Simulation summary

Q: What does r2SCAN+rVV10 give for R-3m Bi(01-12) on Pnma MgB4(100)?
A: The shortest interatomic distance across the interface is 3.00 angstrom and the interface dipole Δ is 0.0501 eV.

Task: estimate the r2SCAN+rVV10 result for a film of orthorhombic antiperovskite Sr₃SiO(100) on cubic AlAs(110).
Answer: ideal work of separation 0.842 J/m2, shortest interatomic distance across the interface 2.54 angstrom and interface dipole Δ -2.28 eV

Task: estimate the r2SCAN+rVV10 result for Fm-3m Pt(111) on Cmmm Nb5B6(010), fit 2.
Answer: ideal work of separation 5.56 J/m2, shortest interatomic distance across the interface 2.52 angstrom and Φ(Pt) − Φ(Nb₅B₆) 1.80 eV

Q: What does r2SCAN with HSE06 band edges give for a Eu contact on Ga₂AsP(001) (remark: this method failed a lab check: a barrier's change between two contacts on one III–V crystal; this method failed a lab check: a barrier's change between two nitrides or other such compounds on Si or Ge)?
A: The n-type Schottky barrier is 0.672 eV and the p-type Schottky barrier is 1.14 eV.

Task: estimate the r2SCAN+rVV10 result for a film of rhombohedral Ni₃Se₂(01-12) on bcc V(110), fit 2.
Answer: ideal work of separation 3.67 J/m2, shortest interatomic distance across the interface 2.37 angstrom and Φ(Ni₃Se₂) − Φ(V) -0.0666 eV

Task: estimate the r2SCAN+rVV10 result for a film of cubic LuS(100) on rhombohedral NaErS₂(10-14) (remark: this method failed a lab check: work of separation).
Answer: ideal work of separation 0.511 J/m2

Task: estimate the r2SCAN+rVV10 result for a film of tetragonal Ga₂AsP(001) [zincblende (100)] on monoclinic Gd₃BiO₃(100).
Answer: ideal work of separation 1.07 J/m2, shortest interatomic distance across the interface 1.92 angstrom and interface dipole Δ 1.42 eV

Q: What does r2SCAN+rVV10 give for a film of cubic RhSi(100) on orthorhombic Ag₃Sn(001)?
A: The ideal work of separation is 1.87 J/m2, the shortest interatomic distance across the interface is 2.59 angstrom and the Φ(RhSi) − Φ(Ag₃Sn) is 0.102 eV.